Formula  Theory  Remark  Log10 of the doping limit per cm³
CdTe grown at 480 °C (anion share 0.3) with P at a doping level of 10^16.8 cm⁻³  Ours   (r2SCAN)  in holes, at the solubility limit  18.39
AlSb, doped with 10^19.3 cm⁻³ Zn, grown at 800 °C with anion share 0.9 and 10^−1 bar of hydrogen, annealed at 400 °C  VASP (PBEsol with hybrid band edges)  in holes, at the solubility limit  19.93
tantalum-doped WS2 containing 30 mol% MoS2, with a dopant concentration of 10^20.7 cm⁻³, after growth in 10^−2 bar of hydrogen at 1100 °C and anion share 0.75 followed by annealing at 500 °C  VASP (PBEsol with hybrid band edges)  hydrogen from H2 or its compound with the anion, whichever gives it the lower chemical potential; in holes, at the solubility limit  20.58
CuAlO2, doped with 10^20.3 cm⁻³ Mg, grown at 910 °C with anion share 0.7 and copper share 1 and 10^0 bar of hydrogen, annealed at 600 °C  Ours   (r2SCAN)  hydrogen from H2 or its compound with the anion, whichever gives it the lower chemical potential; in holes, at the solubility limit  20.63
4H-SiC, doped with 10^20.2 cm⁻³ Al, grown at 2200 °C with anion share 1 and 10^−1 bar of hydrogen, annealed at 1200 °C  HSE06 defect energies in mass action  hydrogen from H2 or its compound with the anion, whichever gives it the lower chemical potential; in holes, at the solubility limit  19.38
Ga-doped Ge with a doping level of 10^20.3 cm⁻³ and a growth temperature of 700 °C  VASP (PBEsol with hybrid band edges)  in holes, at the solubility limit  20.49
SnSe grown at 520 °C (anion share 1) with Na at a doping level of 10^19.58 cm⁻³  HSE (33% exact exchange) defect energies in mass action  in holes, at the solubility limit  19.68
BP grown at 1100 °C (anion share 0.24) with Be at a doping level of 10^18.95 cm⁻³  Ours   (r2SCAN)  in holes, at the solubility limit  19.48